AlI3 on Al/Ir-terminated IrAl(110) with 2.9 preadsorbed PF3 per nm² (lateral cell area: 1.02 nm²) was studied in rev-vdW-DF2 (remark: an adsorbed state may be short-lived), where its closest Al(ads)–Ir(surf) contact equals 2.40 Å, its closest I(ads)–Ir(surf) contact equals 2.79 Å, its closest I(ads)–Al(surf) contact equals 3.18 Å and its d_max(Al-I) within the adsorbate equals 2.84 Å.